Computed values

1. c-Si, pair made of substitutional B and C at an interstitial site (B(Si)–C(i)), most stable geometry for each charge state: HSE06 hybrid DFT (remark: a charge isn't stable at this strain) ΔEf at -2% biaxial strain in the (001) plane, lowest-energy defect orientation, q = -1, EF = E_VBM -532 meV, ΔEf at +2% biaxial strain in the (001) plane, lowest-energy defect orientation, q = -1, EF = E_VBM -378 meV, strain-induced shift in formation energy for the lowest-energy defect orientation, uniaxial stress along [110], +1% strain, q = -1, EF = E_VBM -79 meV
2. cubic rocksalt (B1) Ga0.75Sc0.25N with 16.7% gadolinium substitution on the cation sublattice, zero stress, one Ga28Sc12Gd8N48 special quasirandom structure (SQS): r2SCAN meta-GGA (remark: the same calculation in r2SCAN+rVV10 missed its lab check) energy relative to the wurtzite phase 345.7 meV per formula unit
3. splitting of chemisorbed SiCl3I into adsorbed SiCl3 and an iodine adatom on Si-terminated NbSi2(10-12): harmonic transition-state theory on RPBE//rev-vdW-DF2 log10(k_rev/s⁻¹) at 300 °C, per site at unit coverages 1.4, reactive sticking coefficient at 300 °C (log10) -9.7
4. thermal ALD of Rh on Rh(111) using CpRh(C2H4)2 followed by (CH3)3CNH2, doses: 10 Pa for 2 s then 100 Pa for 10 s, with 5 s purges: a mean-field microkinetic model on r2SCAN+rVV10//rev-vdW-DF2 (worse than guessing on published processes) (remark: this model missed its lab check; the model has no sink for the precursor's carbon, so any that stays limits growth; the slab's lower magnetic state isn't used; no growth of Rh, with solid C favoured; that may be false, as this functional puts deposition too far uphill) net growth per cycle (GPC) of Rh at 200 °C 0.00 atoms/nm², net growth per cycle (GPC) of Rh at 300 °C 0.00 atoms/nm², net growth per cycle (GPC) of Rh at 400 °C 0.00 atoms/nm²
5. isolated neutral Li–W atom pair, lowest-energy state found, zero impact parameter, as a function of c.m. collision energy: scalar-relativistic MP2 (remark: not checked against measurements; lacks spin-orbit coupling, which matters here) r_min at 10 eV 1.251 Å, r_min at 30 eV 0.995 Å, r_min at 100 eV 0.740 Å
6. SiN:H (amorphous, H content 20 at.%, model Si44N62H26), reaction Si-N + CH3OH → Si-OCH3 + H-N of one molecule with one Si-N bond, at one 1.79 Å bond picked for a low transition state and for a low product, with the attacked Si bonded to 1 H and 3 N, and the leaving N to 1 H and 2 Si at angles of 109° and 136° to the bond: r2SCAN on r2SCAN+rVV10 geometries (remark: the same calculation in r2SCAN+rVV10 missed its lab check on reaction energies; the glass is a bond-switching model; the molecule falls apart with next to no barrier; includes a lasting rearrangement of the glass) reaction energy relative to the gas-phase molecule and the pristine glass (negative = exothermic) -0.87 eV
7. zinc-blende GaSb (F-43m, #216), Ti at an interstitial site (Ti(i)): HSE06 hybrid DFT (remark: a lower state may be missing; a further charge may be stable; this method missed its lab check) q_min (lowest stable charge state) 0.00 e
8. gas-phase ion-pair formation e⁻ + IrCp(CO)(SMe2) → Ir(CO)(SMe2)⁺ + Cp⁻ + e⁻: r2SCAN-D4//ωB97X-D3(BJ) (remark: not checked against measurements; a ground state's spin is unsure) thermochemical threshold at 0 K 9.10 eV
9. the gas-phase reaction WCl5(SH) → WCl5 + SH: CCSD(T)//PBE0-D3(BJ) (remark: not checked against measurements; spin-orbit coupling is treated only roughly) reaction enthalpy for bond cleavage at 298 K 137.0 kJ mol⁻¹
10. aqueous species Fe(CH3O3S)(H2O)5²⁺, octahedral, sextet, ligand bound by 1 sulfuryl O; ligand, in any protonation state: methanesulfonate: ωB97M-V/SMD//B3LYP-D4 with no outer waters intrinsic atomic orbital (IAO) charge of the Fe atom 1.99 e, intrinsic atomic orbital charge on the methanesulfonate ligand -0.67 e, average H2O ligand charge (IAO) 0.14 e, charge of the most positive hydrogen atom in the intrinsic atomic orbital basis 0.455 e, spin population at the Fe center 4.38
11. the second transition state in the aqueous oxidation of the Si-Ge bond of Si(SiH3)2(OH)-GeH3 (a cluster model of SiGe) by H2O2, 3 further explicit waters, etchant at 1 mol/L, multistep oxidation; at this point: H transfer: B3LYP-D4/C-PCM Si–Ge_LG distance (LG: leaving group) 2.573 Å, abs(ν_imag) 555 cm⁻¹
12. pristine (100) surface of TiN, reaction MoO2Cl2 → MoO2Cl* + Cl* at a full inhibitor layer of thiophene (bound by thiophene → C4H3S* + ½ H2; 3.9 per nm²), surface cell area 1.78 nm²: r2SCAN+rVV10 (remark: not checked against measurements; its electronic state is in doubt; other bonds change too) final-state energy with products adsorbed, relative to reactants at infinite separation -2.14 eV
13. amorphous TiO2, one H2 molecule, at one cell's bottleneck, in a ring of 5 Ti and 5 O atoms, centred 1.67 Å from the nearest atom of the undisturbed glass, closest contact H to O 2.03 Å, at the transition state: r2SCAN+rVV10 (remark: a learned potential made the glass; for the intact gas, which may also react with the glass) harmonic wavenumber ν̃ of the highest-frequency guest mode in a rigid glass matrix 4430 cm⁻¹, ω_harm of the guest (2nd highest mode, fixed host) 990 cm⁻¹, guest harm. vib. freq. (3rd highest, glass fixed) 690 cm⁻¹, 4th highest harmonic normal-mode frequency of the gas species with the glass network fixed 610 cm⁻¹, 5th highest harmonic normal-mode frequency of the gas species with the glass network fixed 540 cm⁻¹
14. 180° ferroelectric domain wall parallel to (100) in the polar orthorhombic (Pca2_1) phase of Hf0.5Zr0.5O2, with the tetragonal pattern reversed and the polar layers in register, cations ordered in planes that alternate along b: HSE06 on r2SCAN+rVV10 geometries (remark: not checked against measurements) computed bandgap energy (of a single domain, on the supercell's k-mesh) 5.7 eV, computed bandgap energy (with the walls, on the supercell's k-mesh) 5.5 eV, valence band maximum referenced to the monodomain VBM 0.14 eV, conduction band offset relative to a single domain -0.06 eV
15. the gas-phase dissociative electron attachment e⁻ + SnCl2(py) → SnCl(py)⁻ + Cl, py: pyridine: r2SCAN-D4//ωB97X-D3(BJ) (remark: not checked against measurements; a ground state's spin is unsure) thermochemical threshold at 0 K 3.06 eV
16. the aqueous cleavage of the Si-N bond of SiH2(NH2)-NHSiH3 (a cluster model of hydrogen-rich nitride or polysilazane) by water, 3 further explicit waters, in pure water, associative path: r2SCAN-D4/SMD//B3LYP-D4 (remark: this method missed its lab check; the change with temperature is unreliable; ωB97M-V's Si-N barriers are far below those from measured etch rates) log10(k_Eyring/s⁻¹) per bond at 80 °C in pure water 1.2, log10(k_Eyring/s⁻¹) per bond at 160 °C in pure water 1.8
17. an isolated pair of neutral P and Sc atoms, lowest electronic state found, relative to the separate atoms: scalar-relativistic Hartree-Fock (remark: not checked against measurements) V(r = 1 Å) 80.52 eV, V(r = 1.1 Å) 52.09 eV, V(r = 1.2 Å) 34.69 eV, V(r = 1.3 Å) 23.15 eV, V(r = 1.4 Å) 15.61 eV, V(r = 1.5 Å) 10.57 eV
18. bare W(110), reaction MoOCl4 → MoOCl3* + Cl* at a full inhibitor layer of butanethiol (bound by BuSH → C4H9* + S* + ½ H2; 2.7 per nm²), 1.48 nm² cell: r2SCAN+rVV10 (remark: an unconfirmed saddle; the inhibitors move aside, over an unknown barrier) TS bond length of the reacting Mo–Cl pair 2.43 Å, TS bond length of the reacting Mo–W pair 3.69 Å, TS bond length of the reacting Cl–W pair 2.59 Å
19. reactant adduct of the vapor-phase abstraction step Ga(CH3)3 + OH → Ga(CH2)(CH3)2 + H2O, doublet spin state: ωB97M-V//ωB97X-D3(BJ) (remark: not checked against measurements) H(298 K) − ΣH(free reactants, 298 K) -155.4 kJ mol⁻¹
20. gaseous Mo(CF3)Cl5, name: pentachloro(trifluoromethyl)molybdenum: ωB97X-D3(BJ) widest Cl–Mo–Cl angle 169 deg
21. H3P2O7⁻ = H2P2O7²⁻ + H⁺ in water, ligand, in any protonation state: pyrophosphate: ωB97M-V/C-PCM//B3LYP-D4 with no outer waters and a literature proton hydration energy (remark: the same calculation in ωB97M-V/SMD missed its lab check) acid dissociation exponent at 25 °C 2.7
22. OH-functionalized amorphous SiO2 at 4.1 OH/nm², etch step (*O)2SiF2 + MeOH(g) → (*O)SiF2(OCH3) + *OH (MeOH breaking the Si-O back bond; once the site has reacted with 1 HF), Si site, starting coordination 2 F (1.57, 1.58 Å) + 2 O (1.59, 1.61 Å), rupture of the 1.61 Å bond, lateral cell area 1.45 nm²: RPBE//r2SCAN+rVV10 (remark: not checked against measurements; one patch of a glass that a learned potential made; one site of one small amorphous model; the surface is metastable, as it has a lower form) adsorption energy E_ads before reaction (negative = exothermic) -0.38 eV, product energy minus the sum of the isolated reactant energies -0.04 eV
23. F(ads) on Mo(321) predosed with F to 10.8 atoms per nm², supercell area of 1.11 nm²: rev-vdW-DF2 minimum adsorbate–surface F–Mo distance 2.08 Å
24. a-InGaO (In:Ga = 1:1), O atom (bonded to 1 In and 2 Ga at 1.82 to 2.16 Å), quenched structure 3, no defects: HSE06 on r2SCAN geometries (remark: such values missed their lab check; a learned potential made the glass) C_Q(¹⁷O) 5.40 MHz